HSE06 run on KLaO12Sn2Te2 in P312 finished: calculated smallest direct gap = 4.79 eV
r²SCAN+rVV10 run on AsLaTe in Pnma finished: enthalpy of formation = -1.5 eV/atom
HSE06 run on majindeite (Mg2Mo3O8) finished: enthalpy of formation = -2.3 eV/atom
r²SCAN+rVV10 run on (1 1 0) Cs7I3O2 surface in Cmmm finished: specific surface energy = 0.2 J m-2
Meep, on r²SCAN run on Ge8Ir8Nb3Ta3V2 in P-4, gap: own, wavelength: 365, period: 100, width: 30, height: 150 finished: wire-grid PER at 365 nm = 47.3 dB, WGP transmittance at 365 nm = 61 %
r²SCAN run on GaKTe2 in I4/mcm finished: enthalpy of formation = -0.8 eV/atom
r²SCAN run on AgCs2NbTe4 in Fddd finished: total magnetic moment per atom = 0.0 μB/atom
anisotropic Eliashberg theory in PBEsol run on Li2Nb5Pd in P4/nmm finished: superconducting transition temperature from anisotropic Eliashberg theory = 8.3 K
r²SCAN run on CoScI in F-43m finished: Fermi velocity (RMS average) = 3.59 10⁵ m/s, unscreened plasma frequency along a = 3.72 eV, intraband plasma frequency for b-axis polarisation = 3.72 eV, unscreened plasma frequency along c = 3.72 eV
r²SCAN run on (01-12) B2W surface in R-3m finished: work function Φ = 4.5 eV
r²SCAN+rVV10 run on As2CdMgZn in I41/acd finished: volume per atom = 23 Å³/atom
r²SCAN+rVV10 run on (01-12) Ge3SeTe2 surface in P3m1 finished: specific surface energy = 0.3 J m-2